Simulation summary

Boltzmann equation in r2SCAN, with Li's mass set to 1 predicts that LiHfON [I4_1md, no. 109] (temperature: 300, grain: 20, mass of: Li, mass: 1.0) has a directionally averaged κL at 300 K from the r2SCAN phonon BTE with one element's mass altered of 19.99 W m-1 K-1, a direction-averaged κL at 300 K without isotope scattering (r2SCAN phonon BTE, modified atomic mass for one element) of 20.07 W m-1 K-1, an average phonon linewidth-to-frequency ratio at 300 K from the r2SCAN Boltzmann transport equation with the mass of one element modified of 2.88 %, a share of κ_lat due to interband phonon tunnelling at 300 K (r2SCAN, Boltzmann equation, mass substitution on one element) of 1.55 %, a four-phonon contribution to the total scattering rate of heat-carrying phonons at 300 K with one element's mass modified (BTE, r2SCAN) of 16.4 % and a Λ50 at 300 K (phonon BTE, r2SCAN, mass of one element changed) of 901.8 nm.
perturbation theory (r2SCAN) predicts that SiS2 (silicon(IV) sulfide) [P2_1/c, no. 14] has an electronic dielectric constant supplied to AMSET of 4.4.
r2SCAN gives V2Mn3Ga [P-3m1, no. 164] a hyperbolic bandwidth of 0.00 eV, a CIE 1976 a,b chroma of 1, a color coordinate L* of 76, a color coordinate a* of 0.00, a CIELAB b* of 1 and a minimum plasma energy over polarizations of 3.76 eV.
PBEsol+U+V (U and V by linear response) predicts that SnV3O9 [Cc] (element: V) has a largest atomic magnetic moment from PBEsol+U+V of 0.68 μB.
strained cells' stresses (r2SCAN+U) gives ilmenite-type CuVO3 [R-3, no. 148] a P-wave modulus M as provided to AMSET of 188 GPa.
r2SCAN gives the Y2SnTe (10-17) surface [R-3m, no. 166] a surface formation energy of 0.7 J m-2.
G0W0 with spin-orbit coupling gives LiAlTe2 [I-42d] a calculated bandgap energy of 3.5 eV.
HSE06 predicts that Mg2ZnTe3 [Cc, no. 9] has a calculated min. direct gap of 2.85 eV, a ρ of 4.28 g/cc and a formation energy with respect to competing phases of 11 meV per atom.
r2SCAN gives ZnAlSbTe [Pca2_1, no. 29] a bulk modulus B0 of 51 GPa.
r2SCAN predicts that HfZr2C2 [Fddd, no. 70] has a volume per atom of 15 Å^3/atom.
PBEsol predicts that MnAu2 [I4/mmm, no. 139] has an average current spin polarisation with electron–phonon scattering alone of 69 %, a phonon-limited current spin polarization P, maximized over direction of 91 %, an absolute value of the average spin polarisation of the phonon-limited current of 69 % and a ρel-ph (T = 300 K, lowest-resistivity direction) of 3.86 μΩ-cm.
r2SCAN gives the Ca2ScRuO6 (10-1) surface [P2_1/c, no. 14] a surface formation energy of 1.5 J m-2.
r2SCAN+U gives Fe3PaO8 [Cm, no. 8] a volume per atom of 12 Å^3/atom.
a calculation of effective masses (r2SCAN on HSE06's structure, without spin-orbit coupling) gives Cl (elemental chlorine) [Cmce, no. 64] a splitting between the top two valence bands at the VBM of 0.15 eV.
r2SCAN predicts that La4Cu3Bi8 [P-42m, no. 111] has a resistivity–mean free path product of 22.8 10⁻¹⁶ Ω m², a ρλ figure of merit along the optimum axis of 16.6 10⁻¹⁶ Ω m², a ρλ along the worst axis of 89.0 10⁻¹⁶ Ω m² and a transport spin polarisation Pt (negative for minority spin) of 0.00 %.
HSE06, on the structure from r2SCAN, of the electrons alone, at long wavelengths predicts that Na2ZrS3 [C2/m, no. 12] has a birefringence Δn calculated with HSE06 of 0.324 and an index of refraction calculated with HSE06 of 2.293.
time-dependent r2SCAN gives Nb2Fe3Ir [P6_3/mmc, no. 194] an energy of the dominant peak in the electron energy-loss spectrum from time-dependent DFT of 23.6 eV.
r2SCAN gives ScNi2Si3 [I4/mmm, no. 139] a bulk modulus B0 of 150 GPa.
r2SCAN's bands fitted to HSE06's (with spin-orbit coupling) predicts that MgCdZn2Te4 [I-42m, no. 121] has an E_CBM − E_VBM of the bands used (HSE06+SOC) of 1.90 eV.
r2SCAN+rVV10 gives Na2SnS2 [Pnma] a net magnetic moment μ of 0.0 μB per atom.
BSE on r2SCAN predicts that ZnGa2GeN4 [I-42m, no. 121] has a linear dichroism in N K-edge XAS of 0.56 Mb and an energy of the first N K-edge peak below the conduction band minimum (BSE) of -2.0 eV.
r2SCAN predicts that Hg2SnGeP4 [I-4, no. 82] has a ΔEf of 0.0 eV per atom.
r2SCAN, from the Fermi surface gives Co5Ga6 [Immm, no. 71] a direction-averaged plasma frequency of 2.90 eV.
the Boltzmann equation for a metal (r2SCAN, scaled by Ziman's formula, with PBEsol's spin-orbit correction) predicts that Sc2TaC2 [P-3m1, no. 164] (spin-orbit: if heavy) has a Ziman resistivity ρe-ph at T = 77 K (r²SCAN plus SOC correction, if any) of 1.65 μΩ-cm.
r2SCAN predicts that Ti2InC MAX phase has a net magnetic moment μ of 0.0 μB per atom.
r2SCAN+rVV10 gives the (310) surface of Ag2Te2S [C2/m] a work function φ of 5.0 eV.
DD-r2SCANH with spin-orbit coupling predicts that BeTe (beryllium telluride) [F-43m, no. 216] has an excess of the smallest direct bandgap over the fundamental bandgap at the DD-r2SCANH level of 1.73 eV.
vdW-DF3-opt2 predicts that 1T-ZrSe2 [P-3m1] has a volume per atom of 25 Å^3/atom.
r2SCAN gives the Rh3Cu (10-14) surface [R-3m, no. 166] a work function φ of 5.1 eV.
AMSET without the carriers' screening of phonons (r2SCAN's bands fitted to HSE06's, with spin-orbit coupling) gives Pb2Ti4O9F2 [C2/m, no. 12] a hole mobility at 300 K (AMSET) of 8 cm²/(V s), a maximum p-type power factor at 300 K from AMSET of 3.8 μW/(cm K²), an AMSET thermopower at 300 K for 10¹⁹ cm⁻³ hole doping of 402 μV/K, a peak p-type ZT at 300 K with an assumed lattice thermal conductivity of 0.11, an AMSET hole mobility along the second-best axis at 300 K of 10 cm²/(V s) and a polar optical phonon scattering rate of holes in the pure crystal at 300 K of 107.2 per ps.
r2SCAN predicts that the CaZnTeS (11-20) surface [R3m, no. 160] has a surface formation energy of 0.4 J m-2.
r2SCAN predicts that KNa8Ag4 [I4/mmm, no. 139] has a net magnetic moment μ of 0.0 μB per atom.